{"compound": "Al3AuLa", "space_group": "I4mm, #107", "system": "element: Au", "method": "PBEsol, harmonic", "Au RMS thermal displacement per Cartesian direction at 298 K from PBEsol [angstrom]": 0.084}